| Compound | System | Method | Remark | log10(net TOF / s⁻¹) at 150 °C, without competing reactions | log10(net TOF / s⁻¹) at 250 °C, without competing reactions | log10(net TOF / s⁻¹) at 350 °C, without competing reactions | log10(net TOF / s⁻¹) at 450 °C, without competing reactions |
|---|---|---|---|---|---|---|---|
| methyl-functionalized amorphous SiO2 (model of SiOCH) with 2.8 Si-CH3/nm² and 1.4 OH/nm² | reaction Mo(PhEt)2 → Mo(PhEt)* + PhEt (Mo(PhEt)2 = bis(ethylbenzene)molybdenum), surface cell area 1.45 nm², p = 10 Pa | transition-state theory on optB88-vdW//r²SCAN+rVV10 | r2SCAN+rVV10 missed its lab check on sticking probabilities; a higher saddle may lie on the way; a lower path may exist; an approximate top, which may be no true saddle; one patch of a glass that a learned potential made; the saddle covers only part of the step; the saddle may be that of another motion; the slab may have a lower form; with estimated vibrations | -22.7 | -18.1 | -15.0 | -12.7 |